First-principles data

Crystal  System  Functional  Remark  Result
*MoP(PF<sub>3</sub>)<sub>3</sub> → *MoP(PF<sub>3</sub>)<sub>2</sub> + *PF<sub>3</sub> on β-Mo<sub>2</sub>N(001) (Mo/N-terminated)  -  rev-vdW-DF2  this method puts whole depositions too far uphill  reaction energy (each species adsorbed separately) 0.25 eV
HfSiO<sub>4</sub> in the amorphous state  reaction Si-O + CH3OH → Si-OCH3 + H-O of one molecule with one Si-O bond, at a representative 1.66 Å Si–O bond, with the attacked Si coordinated by 4 O, and the leaving O by 1 Si and 2 Hf at 100° and 101° to that bond  rev-vdW-DF2 on r2SCAN+rVV10 geometries  the same calculation in r2SCAN+rVV10 missed its lab check on reaction energies; a learned potential made the glass; other bonds change too; the search is unsure in glasses with a metal  reaction energy (from the free gas and the empty glass, negative if favourable) 0.95 eV
dissociation of adsorbed AlH(CH<sub>3</sub>)<sub>2</sub> into adsorbed AlH(CH<sub>3</sub>) and CH<sub>3</sub> on the Al/Sc-terminated Al<sub>3</sub>Sc(111) surface bearing 8.6 Br atoms per nm²  cell cross-section 1.16 nm^2  rev-vdW-DF2  this method puts whole depositions too far uphill; an adsorbed state may be short-lived  reaction energy (each species adsorbed separately) 0.62 eV
dissociation of adsorbed H<sub>2</sub> into 2 adsorbed H on Al/Rh-terminated RhAl(110) precovered with CH<sub>3</sub> at 8.9 per nm²  cell cross-section 1.01 nm^2  r2SCAN+rVV10//rev-vdW-DF2  not checked against measurements  reaction energy (each species adsorbed separately) -0.47 eV
splitting of surface-bound SiCl<sub>3</sub>CH<sub>3</sub> into surface-bound SiCl<sub>2</sub>CH<sub>3</sub> and one chlorine adatom on the silicon/titanium-terminated (131) face of C54 TiSi<sub>2</sub> (a-axis shortest, c-axis longest)  -  rev-vdW-DF2  not checked against measurements  reaction energy (each species adsorbed separately) -2.16 eV
reaction Hf(N(CH3)2)3(Cp)* → Hf(N(CH3)2)2(Cp)* + N(CH3)2* on Hf/N-terminated HfN(100)  -  rev-vdW-DF2  this method puts whole depositions too far uphill  reaction energy (each species adsorbed separately) -0.96 eV
the reaction Ni(EtCp)2* + H* → Ni(EtCp)* + EtCpH* on Ni(111)  EtCpH: 1-ethylcyclopentadiene  optB88-vdW//rev-vdW-DF2  this method puts whole depositions too far uphill  reaction energy (each species adsorbed separately) -1.18 eV
the reaction NH2* → NH* + H* on Rh(211) precovered with 9.4 NH per nm²  1.07 nm² cell  optB88-vdW//rev-vdW-DF2  not checked against measurements  reaction energy (each species adsorbed separately) 0.90 eV
fluorosilicate glass (SiOF) with 7% F (modelled as Si36F8O68)  reaction Si-F + H2S → Si-SH + HF of one molecule with one Si-F bond, at one 1.58 Å bond picked as typical, with the attacked Si bonded to F at 1.58, O at 1.60, O at 1.62 and O at 1.62 Å, and the leaving F to 1 Si  PBE0-D3(BJ) on r2SCAN+rVV10 geometries  the same calculation in r2SCAN+rVV10 missed its lab check on reaction energies; the glass is a bond-switching model  reaction energy (from the free gas and the empty glass, with the by-product removed to the gas, negative if favourable) 0.92 eV
a-Ta<sub>2</sub>O<sub>5</sub> with 4.7 OH/nm²  reaction O-Zr(NMe2)3* + H2O → O-Zr(NMe2)2(OH)* + HNMe2 (co-reactant's ligand exchange; following O-H* + Zr(NMe2)4 → O-Zr(NMe2)3* + HNMe2; the grafted Zr is bonded to two O and one OH of the surface), periodic surface cell, 1.27 nm²  HSE06-D3(BJ)//r2SCAN+rVV10  not checked against measurements; one patch of a glass that a learned potential made; other bonds change too; the reference surface relaxed to a lower form; the starting fragment isn't quite the equation's  reaction energy (from the separated reactants to the separated products) -0.85 eV; reaction energy (from the separated reactants to the adsorbed products, before desorption) -1.67 eV; desorption energy of the gaseous product 0.83 eV
hydrogen transfer to the surface (SiH<sub>4</sub>* → SiH<sub>3</sub>* + H*) on Si-terminated Mo<sub>3</sub>Si(110) with an initial Si adatom density of 17.7 nm⁻²  cell cross-section 1.35 nm^2  r2SCAN+rVV10//rev-vdW-DF2  not checked against measurements; the surface itself rearranges; the layer rearranges into a lower form than its reference; the search may have missed a lower arrangement of the layer  reaction energy (each species adsorbed separately) -0.82 eV
otherwise adsorbate-free Ge(001)-(2×1)  reaction PCl2* → PCl* + Cl* (decomposition of an adsorbed fragment; the group's Cl moves to a surface Ge atom that is two bonds from its site, and its P atom bonds to a surface Ge atom that is bonded to its site) at neighbouring atoms of two dimers in one row (Ge-PCl2 and Ge-Cl), periodic surface cell, 2.56 nm²  RPBE//r2SCAN+rVV10  not checked against measurements  reaction energy -0.32 eV